According to HSE06 on r2SCAN geometries, an O atom (bonded to 4 In; 3.93 Å from the defect) at interstitial H (charge +1; as a hydroxyl; nearest metals Zn at 2.2 Å, In at 2.6 Å, In at 2.7 Å, In at 2.7 Å and In at 2.9 Å) in a-InZnO (In:Zn = 1:1) (remark: such values missed their lab check; a learned potential made the glass) has an oxygen-17 quadrupolar coupling C_Q of -2.52 MHz.
According to optB88-vdW//rev-vdW-DF2, Zn(C2H5)2 on Cl-precovered Mo(110) (8.0 Cl/nm²) (surface cell area 1.12 nm²) (remark: a rough estimate, and no saddle) has an energy for the molecule to squeeze through the adlayer, with the gas-phase molecule as zero of 0.16 eV.
At the G0W0@ωB97X-D3(BJ)//ωB97X-D3(BJ) level, gaseous PdCp (name: (cyclopentadienyl)palladium) (remark: not checked against measurements; a structure keeps a stray imaginary mode) shows a negative of the energy of occupied level 19 relative to vacuum, counted from the highest, degenerate levels grouped of 26.6 eV.
At the RPA on r2SCAN's orbitals level, an K atom inserted into amorphous ZrO2 (charge state q = +1, arithmetic mean over cells) (remark: not checked against measurements; a learned potential made the glass; a lower path may be missing; from 1 of 3 cells) shows a correction to the r2SCAN barrier for migrating 10 Å from the lowest-energy site of -0.02 eV.